According to HSEsol, TaCsTe3 (space group P6_3/mmc) has a calculated band gap of 0.00 eV.

According to DFT-HSE06, sodium barium orthovanadate (space group P3m1) has a calculated least direct gap of 5.46 eV.

According to DFT-r2SCAN, HfTaO3N (space group P21) has a magnetic moment of 0.00 μB per atom.

According to DFT-r2SCAN, Hf2Pa2ThP5 (space group P6_3/mmc) has a density of 9.51 g/cm³, an energy above competing phases of 57 meV/atom, a cohesive energy of 6.28 eV/atom and a states at Fermi level of 0.86 per eV per atom.

According to DFT-r2SCAN, CuNi6O8 (space group Immm) has a largest atomic moment of 1.57 μB, a magnetisation of 0.07 T, a size of the spin polarisation at Fermi level of 46 % and a lead of parallel spins over the best other order of -110 meV per magnetic atom.

According to r2SCAN+U, AlScMnO4 (space group R3m) has a gain of the lowest order found, collinear or not, over the try's own of 11.1 meV per magnetic atom, a gain of a non-collinear order with the crystal held of 14.4 meV per magnetic atom, an angle between the nearest spins that lie on no one line of 120 °, a gain of a non-collinear order over the lowest collinear one of 11.1 meV per magnetic atom, a gain of a non-coplanar order over the lowest flat or collinear one of 0.0 meV per magnetic atom and a lead of the lowest order, collinear or not, over parallel spins of 123 meV per magnetic atom.

At the DFT-r2SCAN level, SnPbRbCs (space group C2/c) shows a calculated band gap of 0.92 eV.

According to DFT-HSE06, Co2FeP6 (space group P2_1/c) has a calculated band gap of 1.01 eV.